crystal & space group & system & method & remark & result \\
\hline
WCo$_3$Si$_5$ & I$\bar{4}$m2, #119 & biaxially strained by +1.6% in the (001) plane & PBEsol+SOC & - & near-Fermi-level density of states (DOS, window half-width ≈ 0.2 eV) 0.283 states/eV per atom \\
NiIr$_3$Ga$_4$ & Im$\bar{3}$m, #229 & - & SCAN & - & near-Fermi-level density of states (DOS, window half-width ≈ 0.2 eV) 0.463 states/eV per atom \\
MnCoNi$_2$B$_4$ & Pm, #6 & - & DFT-PBEsol & - & near-Fermi-level density of states (DOS, window half-width ≈ 0.2 eV) 0.452 states/eV per atom \\
Sb$_4$SSe$_5$ & C2/m, #12 & biaxially strained by -1.2% in the (001) plane & DFT-r2SCAN & - & near-Fermi-level density of states (DOS, window half-width ≈ 0.2 eV) 0.122 states/eV per atom; elastic strain energy 1.117 meV/atom; average in-plane stress (tensile positive) -0.474 GPa \\
Mg$_3$Pt$_3$Zn$_2$ & Immm, #71 & (001) biaxial strain, ε$_∥$ = +1.5%, ε$_⊥$ = 0 & DFT-r2SCAN & - & near-Fermi-level density of states (DOS, window half-width ≈ 0.2 eV) 0.246 states/eV per atom; elastic strain energy 5.704 meV/atom; average in-plane stress (tensile positive) 3.906 GPa \\
V6WPd & I4/mmm & - & mBEEF & - & near-Fermi-level density of states (DOS, window half-width ≈ 0.2 eV) 0.807 states/eV per atom \\
HfSTe & P$\bar{6}$m2, #187 & - & r2SCAN+rVV10 & - & near-Fermi-level density of states (DOS, window half-width ≈ 0.2 eV) 0.353 states/eV per atom \\
V3Mo5 & Im-3m & - & DFT-PBEsol & - & near-Fermi-level density of states (DOS, window half-width ≈ 0.2 eV) 0.538 states/eV per atom; Hill-averaged shear modulus G$_H$ 95.71 GPa; aggregate Young's modulus Y (VRH) 255.1 GPa; elastic constant C$_{11}$ 445.6 GPa; elastic constant C$_{12}$ 158.8 GPa; elastic constant C$_{44}$ 72.61 GPa \\
Mn2Ga2Si & P-3m1 & - & MGGAC & - & near-Fermi-level density of states (DOS, window half-width ≈ 0.2 eV) 0.459 states/eV per atom; spin polarisation near the Fermi level -36.77 %; maximum local spin moment 2.524 μB \\
WC-type MoP & - & biaxially strained by -1% in the (11$\bar{2}$0) plane & DFT-PBEsol & - & near-Fermi-level density of states (DOS, window half-width ≈ 0.2 eV) 0.390 states/eV per atom; mean magnitude of the group velocity on the Fermi surface 6.226 10⁵ m/s; elastic strain energy 4.491 meV/atom; average in-plane stress (tensile positive) -4.936 GPa \\
FeCo$_3$Pt & P2$_1$/m, #11 & biaxially strained by -0.75% in the (001) plane & HISS & doubtful: the cells may be in different spin or electronic states, so their differences needn't come from the stated change & near-Fermi-level density of states (DOS, window half-width ≈ 0.2 eV) 0.202 states/eV per atom; spin polarisation near the Fermi level -13.07 %; maximum local spin moment 3.410 μB \\
CuGe$_2$As$_3$ & Imm2, #44 & - & r2SCAN+SOC & doubtful: the average over energy may be far from the value at the Fermi level itself, and can even change the other way & near-Fermi-level density of states (DOS, window half-width ≈ 0.2 eV) 0.090 states/eV per atom \\
TiCo$_2$IrSi$_5$ & P3m1, #156 & biaxially strained by +1% in the (0001) plane & rSCAN & - & near-Fermi-level density of states (DOS, window half-width ≈ 0.2 eV) 0.487 states/eV per atom \\
Ru$_4$Ni$_2$Pd$_3$ & Immm, #71 & - & DFT-r2SCAN & - & near-Fermi-level density of states (DOS, window half-width ≈ 0.2 eV) 1.188 states/eV per atom \\
Hf2Ti2Al3 & P6/mmm & +3% uniaxial strain along [1-100], other dimensions held & LAK & - & near-Fermi-level density of states (DOS, window half-width ≈ 0.2 eV) 0.407 states/eV per atom \\
Y4Cu2ZnGa & R-3m & - & DFT-r2SCAN & - & near-Fermi-level density of states (DOS, window half-width ≈ 0.2 eV) 0.665 states/eV per atom; Hill-averaged shear modulus G$_H$ 35.67 GPa; aggregate Young's modulus Y (VRH) 91.65 GPa; elastic constant C$_{11}$ 123.0 GPa; elastic constant C$_{12}$ 47.87 GPa; elastic constant C$_{13}$ 43.97 GPa \\
MAX-phase Ti$_2$GaN & - & uniaxial strain ε = +0.75% along [0001] & DFT-r2SCAN & - & near-Fermi-level density of states (DOS, window half-width ≈ 0.2 eV) 0.400 states/eV per atom; elastic strain energy 0.572 meV/atom; uniaxial stress σ (positive in tension) 1.891 GPa \\
BaLa$_2$Cu & R$\bar{3}$m, #166 & - & DFT-PBEsol & - & near-Fermi-level density of states (DOS, window half-width ≈ 0.2 eV) 1.483 states/eV per atom; mean magnitude of the group velocity on the Fermi surface 2.083 10⁵ m/s; Hill-averaged shear modulus G$_H$ 4.96 GPa; aggregate Young's modulus Y (VRH) 13.64 GPa; elastic constant C$_{11}$ 25.50 GPa; elastic constant C$_{12}$ 12.00 GPa \\
Ba$_6$GaBiSb & P$\bar{6}$, #174 & - & DFT-r2SCAN & - & near-Fermi-level density of states (DOS, window half-width ≈ 0.2 eV) 1.002 states/eV per atom \\
Au$_3$Cd & I4/mmm, #139 & uniaxial strain ε = -2% along [110] & DFT-r2SCAN & - & near-Fermi-level density of states (DOS, window half-width ≈ 0.2 eV) 0.278 states/eV per atom; mean magnitude of the group velocity on the Fermi surface 13.67 10⁵ m/s; elastic strain energy 2.193 meV/atom; uniaxial stress σ (positive in tension) -1.822 GPa \\
TiAl3-type Pd$_3$In & - & biaxially strained by -3% in the (001) plane & DFT (LDA) & - & near-Fermi-level density of states (DOS, window half-width ≈ 0.2 eV) 0.565 states/eV per atom; mean magnitude of the group velocity on the Fermi surface 5.205 10⁵ m/s \\
BaEuAg2Cu2Ge4 & C222 & -1% uniaxial strain along [001] & DFT-HSE06 & - & near-Fermi-level density of states (DOS, window half-width ≈ 0.2 eV) 0.300 states/eV per atom; spin polarisation near the Fermi level 2.59 %; maximum local spin moment 6.944 μB \\
Ba$_2$Mn$_2$Rh$_2$As$_3$P & C2, #5 & under 3 GPa & DFT-r2SCAN & - & near-Fermi-level density of states (DOS, window half-width ≈ 0.2 eV) 0.532 states/eV per atom \\
Rh$_4$InAl$_3$ & P4/mmm, #123 & biaxially strained by -2% in the (001) plane & DFT-r2SCAN & - & near-Fermi-level density of states (DOS, window half-width ≈ 0.2 eV) 0.278 states/eV per atom; elastic strain energy 4.375 meV/atom; average in-plane stress (tensile positive) -3.312 GPa \\
Co$_3$Ti$_2$S$_2$ & R$\bar{3}$m, #166 & cell parameters taken from Co$_3$Sn$_2$S$_2$ & DFT-r2SCAN & - & near-Fermi-level density of states (DOS, window half-width ≈ 0.2 eV) 0.389 states/eV per atom; spin polarisation near the Fermi level 73.10 %; maximum local spin moment 0.792 μB \\
Ba$_2$In$_5$Al$_3$ & P$\bar{4}$m2, #115 & under 1 GPa & DFT (LDA) & doubtful & near-Fermi-level density of states (DOS, window half-width ≈ 0.2 eV) 0.285 states/eV per atom \\
LaCuAg3Si2 & Amm2 & +3% biaxial strain in the (001) plane, other dimensions held & DFT-r2SCAN & - & near-Fermi-level density of states (DOS, window half-width ≈ 0.2 eV) 0.345 states/eV per atom; average in-plane stress (tensile positive) 5.541 GPa \\
CaMgAu$_2$Si$_2$ & P$\bar{3}$m1, #164 & - & DFT-PBEsol & - & near-Fermi-level density of states (DOS, window half-width ≈ 0.2 eV) 0.316 states/eV per atom \\
La$_3$Zn$_2$Hg$_4$ & C2/m, #12 & - & vdW-DF3-opt1 & - & near-Fermi-level density of states (DOS, window half-width ≈ 0.2 eV) 0.740 states/eV per atom \\
TiNbPd$_8$ & P4/m, #83 & under 4 GPa & DFT (LDA) & - & near-Fermi-level density of states (DOS, window half-width ≈ 0.2 eV) 0.906 states/eV per atom \\
Ba$_2$IrO$_4$ & I4/mmm, #139 & biaxially strained by +1% in the (001) plane & rev-vdW-DF2 & - & near-Fermi-level density of states (DOS, window half-width ≈ 0.2 eV) 0.575 states/eV per atom; elastic strain energy 2.805 meV/atom; average in-plane stress (tensile positive) 2.607 GPa \\
Nb5Pb & Cmmm & +1% biaxial strain in the (010) plane & DFT-HSE06 & - & near-Fermi-level density of states (DOS, window half-width ≈ 0.2 eV) 0.636 states/eV per atom; elastic strain energy 2.999 meV/atom; average in-plane stress (tensile positive) 2.422 GPa \\